[DFT-HSE06] tetragonal Cd₂HfZrO₆ in P4/mmm, at a pressure of 10 GPa: theoretical band gap = 0.84 eV
[WC] hexagonal gallium phosphide: transverse speed of sound in a polycrystal = 3.496 km/s, elastic Debye temperature = 422.1 K [experimental value: GaP (F-43m): transverse speed of sound = 3.75 km/s; GaP (sphalerite, F-43m): Debye temperature = 446 K]
[PBE+U] orthorhombic BaVCrO₄ in Pmmn: volume = 14.2 Å³ per atom
[LAK] rhombohedral BiFeO₃ (bismuth ferrite) in R3m: net magnetic moment = 0.99 μB per atom [experimental value: BiFeO3 (perovskite): saturation moment per atom = 0.01 μB (in a saturating field, 5 K, weak ferromagnetism of canted antiferromagnet, epitaxial film, SQUID magnetometry)]
[DFT-PBE] orthorhombic NaZnF₃ (sodium zinc fluoride) in Pnma, (001) in-plane biaxial strain of -3% (remark: doubtful): hole mass (harmonic mean over directions) = 1.653 m_e
[PET-OMat-S (machine-learned potential)] tetragonal TlCuZrN₂ in P-4m2: formation energy = -0.35 eV per atom
[SevenNet-l3i5 (machine-learned potential)] Sc2AlGaO6 in R3, +1.2% biaxial strain in the (0001) plane: volume = 10.7 Å³ per atom
[DFT-PBEsol] In2Si2O7 in C2/m, +2% biaxial strain in the (001) plane: mean electron effective mass = 0.34 electron masses
[DFT-r2SCAN] PtSSe, ultrathin sheet, +1.5% in-plane biaxial strain: mean distance to the nearest neighbour = 2.438 Å, height between the outermost atoms = 2.591 Å, shortest distance from Se to its first shell of neighbours = 2.507 Å, longest distance from Se to its first shell of neighbours = 2.520 Å
[HSE06@PBE] tetragonal Mg₆CdZnO₈ in P4/mmm, (001) in-plane biaxial strain of +1.5%: theoretical band gap = 2.90 eV
[PET-OMat-S (machine-learned potential)] tetragonal PtNi₂ in I4/mmm: lowest optical phonon at the zone centre (negative if imaginary) = 133.5 cm⁻¹
[MACE-MPA-0 (machine-learned potential)] SnC2O6 in C2: shear modulus (Hill average) = 26.25 GPa, Young's modulus (Hill average) = 71.25 GPa, Poisson's ratio (Hill average) = 0.357, longitudinal speed of sound in a polycrystal = 5.346 km/s, transverse speed of sound in a polycrystal = 2.521 km/s, elastic Debye temperature = 383.8 K